LiLuPdGe (F-43m) | GGA-PBEsol | lowest optical phonon at the zone centre (negative if imaginary): 146.9 cm⁻¹ | birefringence (extraordinary less ordinary index): 0.000